First-principles data

According to DFT-PBEsol, matlockite-type SrFCl in P4/nmm (uniaxial strain ε = +3% along [100]) has a strain energy of 3.339 meV per atom and a σ (uniaxial, tension positive) of 1.958 GPa.